Simulation summary

β-silver iodate
functional: r2SCAN+rVV10
mean Bader charge (Ag): 0.70 e
mean Bader charge (I): 2.68 e
mean Bader charge (O): -1.13 e

triclinic PdC10N2H10Cl2 (No. 2)
functional: r2SCAN+rVV10
mean Bader charge (N): -1.28 e
mean Bader charge (H): 0.10 e
mean Bader charge (Pd): 0.75 e
mean Bader charge (C): 0.19 e
mean Bader charge (Cl): -0.57 e

monoclinic V2NaBr6 (No. 12)
functional: r2SCAN+U+rVV10
mean Bader charge (Na): 0.88 e
mean Bader charge (V): 1.51 e
mean Bader charge (Br): -0.65 e

monoclinic CaSb2S4 (No. 5)
functional: r2SCAN+rVV10
mean Bader charge (Ca): 1.55 e
mean Bader charge (Sb): 1.26 e
mean Bader charge (S): -1.02 e

tetragonal Rh4MgGe6 (No. 121)
functional: r2SCAN
mean Bader charge (Mg): 1.62 e
mean Bader charge (Rh): -0.79 e
mean Bader charge (Ge): 0.26 e

orthorhombic ScLaSrO4 (No. 36)
functional: r2SCAN
mean Bader charge (Sr): 1.58 e
mean Bader charge (La): 2.09 e
mean Bader charge (Sc): 2.04 e
mean Bader charge (O): -1.43 e

monoclinic Cu2Pd3Mn2 (No. 12)
functional: r2SCAN
mean Bader charge (Mn): 0.84 e
mean Bader charge (Pd): -0.58 e
mean Bader charge (Cu): 0.03 e

hexagonal RhFe2Ba3O9 (No. 186)
functional: r2SCAN+U
mean Bader charge (Ba): 1.61 e
mean Bader charge (Fe): 1.88 e
mean Bader charge (Rh): 1.88 e
mean Bader charge (O): -1.16 e

rhombohedral Sn3As2Te2S4 (No. 166)
functional: r2SCAN+rVV10
mean Bader charge (Sn): 1.08 e
mean Bader charge (As): 0.39 e
mean Bader charge (Te): -0.09 e
mean Bader charge (S): -0.96 e

monoclinic NiLa3Si3 (No. 12)
functional: r2SCAN
mean Bader charge (La): 1.25 e
mean Bader charge (Ni): -0.78 e
mean Bader charge (Si): -0.99 e

hexagonal PtMgSr (No. 189)
functional: r2SCAN
mean Bader charge (Sr): 1.30 e
mean Bader charge (Mg): 1.34 e
mean Bader charge (Pt): -2.64 e

tetragonal Zn2Mg3 (No. 136)
functional: r2SCAN
mean Bader charge (Mg): 1.37 e
mean Bader charge (Zn): -2.06 e

tetragonal AuIr2Mg4 (No. 139)
functional: r2SCAN
mean Bader charge (Mg): 1.58 e
mean Bader charge (Ir): -2.32 e
mean Bader charge (Au): -1.68 e

rhombohedral Nb2TiSe4S2 (No. 160)
functional: r2SCAN+rVV10
mean Bader charge (Ti): 1.80 e
mean Bader charge (Nb): 1.52 e
mean Bader charge (Se): -0.75 e
mean Bader charge (S): -0.92 e

monoclinic Nb2Co2O7 (No. 12)
functional: r2SCAN+U
mean Bader charge (Co): 1.46 e
mean Bader charge (Nb): 2.79 e
mean Bader charge (O): -1.21 e

hexagonal Zn6TiZr (No. 187)
functional: r2SCAN
mean Bader charge (Zr): 1.34 e
mean Bader charge (Ti): 1.27 e
mean Bader charge (Zn): -0.44 e

triclinic C30H40N2O2S4 (No. 2)
functional: r2SCAN+rVV10
mean Bader charge (C): 0.10 e
mean Bader charge (H): 0.03 e
mean Bader charge (O): -1.24 e
mean Bader charge (N): -1.25 e
mean Bader charge (S): 0.23 e

Li4MnBr6F (F-43m)
functional: r2SCAN+U+rVV10
mean Bader charge (Li): 0.90 e
mean Bader charge (Mn): 1.43 e
mean Bader charge (Br): -0.68 e
mean Bader charge (F): -0.93 e

cubic NiSr2AsO6 (No. 225)
functional: r2SCAN+U
mean Bader charge (Sr): 1.63 e
mean Bader charge (Ni): 1.43 e
mean Bader charge (As): 2.92 e
mean Bader charge (O): -1.27 e

Sr2InAl7 (P-4m2)
functional: r2SCAN
mean Bader charge (Sr): 1.35 e
mean Bader charge (In): -0.94 e
mean Bader charge (Al): -0.25 e

SrPt2P (P6222)
functional: r2SCAN
mean Bader charge (Sr): 1.44 e
mean Bader charge (Pt): -0.68 e
mean Bader charge (P): -0.09 e

cubic FeMn2Ti (No. 216)
functional: r2SCAN
mean Bader charge (Ti): 1.20 e
mean Bader charge (Mn): -0.18 e
mean Bader charge (Fe): -0.85 e

orthorhombic NiFeSi (No. 62)
functional: r2SCAN
mean Bader charge (Fe): 0.34 e
mean Bader charge (Ni): -0.54 e
mean Bader charge (Si): 0.21 e

tetragonal Hf4ScN5 (No. 87)
functional: r2SCAN
mean Bader charge (Sc): 1.74 e
mean Bader charge (Hf): 2.07 e
mean Bader charge (N): -2.00 e

orthorhombic CrMo2B2 (No. 71)
functional: r2SCAN
mean Bader charge (Mo): 0.67 e
mean Bader charge (Cr): 0.53 e
mean Bader charge (B): -0.94 e

orthorhombic AlLa4Ge3 (No. 25)
functional: r2SCAN
mean Bader charge (La): 1.22 e
mean Bader charge (Al): -0.35 e
mean Bader charge (Ge): -1.51 e

tetragonal AuAc2O2 (No. 139)
functional: r2SCAN
mean Bader charge (Au): -1.31 e
mean Bader charge (Ac): 2.10 e
mean Bader charge (O): -1.44 e

hexagonal InPt2Ba3O9 (No. 194)
functional: r2SCAN
mean Bader charge (Ba): 1.62 e
mean Bader charge (Pt): 1.65 e
mean Bader charge (In): 2.06 e
mean Bader charge (O): -1.13 e

ScPd6Ag (P4/mmm)
functional: r2SCAN
mean Bader charge (Sc): 1.68 e
mean Bader charge (Pd): -0.31 e
mean Bader charge (Ag): 0.16 e

La4Ni3Rh (Pmm2)
functional: r2SCAN
mean Bader charge (La): 1.18 e
mean Bader charge (Ni): -1.10 e
mean Bader charge (Rh): -1.42 e

rhombohedral NbAgF6 (No. 148)
functional: r2SCAN
mean Bader charge (Ag): 0.88 e
mean Bader charge (Nb): 3.15 e
mean Bader charge (F): -0.67 e

NaCa3Mg3FeSi8O24 (P2)
functional: r2SCAN+U
mean Bader charge (Na): 0.89 e
mean Bader charge (Ca): 1.63 e
mean Bader charge (Mg): 1.77 e
mean Bader charge (Fe): 2.01 e
mean Bader charge (Si): 3.32 e
mean Bader charge (O): -1.65 e